According to r2SCAN+rVV10, PaSr<sub>2</sub>Tl<sub>3</sub>S<sub>6</sub> (C2/m) has a number of electrons in occupied 3p states per S atom of 4.8 and a centre of gravity of the occupied S 3p states with respect to the top of the valence band of -1.77 eV.